Calculated properties

| formula | system | functional | remark | result |
|---|---|---|---|---|
| aqueous cleavage of the Sn-O bond of Sn(OH)3-OGa(OH)2(H2O) (a cluster model of an oxide of In, Ga, Zn or Sn, such as IGZO or ITO) by oxalic acid | pathway with the entering group first bound to the metal, at 1 M etchant with 3 more explicit waters | ωB97M-V/SMD//B3LYP-D4 | this method missed its lab check; includes the metal's uptake of water; the metal may hold too few waters; forms with a further bridge, which can be much lower, were left out | E_elec(RC) rel. to isolated reactants -168.9 kJ mol⁻¹; electronic energy ΔE of the first TS (formation of the tin-oxygen bond) with the isolated reactants as zero -145.7 kJ mol⁻¹; second-transition-state electronic energy ΔE measured from the isolated reactants (Sn–O bond making) -160.8 kJ mol⁻¹; electronic energy ΔE of intermediate 2 measured from the isolated reactants, with the bond retained and a new non-aqua ligand on the metal -221.8 kJ mol⁻¹; Eel(product complex) − Eel(separated reactants) -195.6 kJ mol⁻¹ |
| Si–Si bond scission by HF2⁻ in water for the silicon model cluster Si(SiH3)F2–SiH3 | 1 additional explicit water molecule(s), etchant 1 mol/L, associative pathway | ωB97M-V/SMD//B3LYP-D4 | this method missed its lab check; with so few waters the separated reactants lie too high, so the etchant seems too reactive | ΔG(separated reactants → reactant complex) at 25 °C 26.8 kJ mol⁻¹; ΔG for forming the first intermediate, an adduct, from the separate reactants at 25 °C -4.5 kJ mol⁻¹; relative Gibbs energy of TS2 (Si-Si cleavage, 25 °C, separated reactants = 0) 49.5 kJ mol⁻¹; ΔG(separated reactants → Int2) at 25 °C, with the bond cleaved and a new substituent on the central atom 44.2 kJ mol⁻¹; relative Gibbs energy of the post-reaction complex (25 °C, separated reactants as zero) -150.3 kJ mol⁻¹ |
| amorphous oxide of Ga and Zn in the atomic ratio 1:1 | Ga atom (bonded to 4 O; 3.77 Å from the defect) at an O vacancy holding one H (charge +1; as H on metal; the missing O was bonded to 2 Ga and 1 Zn; nearest metals Ga at 1.8 Å, Ga at 1.9 Å, Zn at 2.6 Å, Zn at 2.9 Å and Ga at 3.3 Å) | HSE06 on r²SCAN geometries | such values missed their lab check; a learned potential made the glass; the sign means little, as η is near 1 | ⁷¹Ga quadrupole coupling C_Q (eQV_zz/h) -16.5 MHz |
| gallium nitride (GaN) | B incorporated on the Ga sublattice paired with Li incorporated on the Ga sublattice (B(Ga)–Li(Ga)), spin-polarized, total moment 1 μB at charge state +1 and 0 μB at charge state 0, not the lowest-energy structure but a metastable one at charge state +1 | HSE | the same atoms are lower as another defect; from an extrapolated curve; such barriers missed their lab check, and real ones can be far lower | Marcus activation energy for electron capture by the defect in charge state +1 2.00 eV; classical hole capture barrier at charge 0 from the configuration coordinate diagram 0.03 eV; activation barrier for capture of a hole at charge 0, Marcus model 0.05 eV |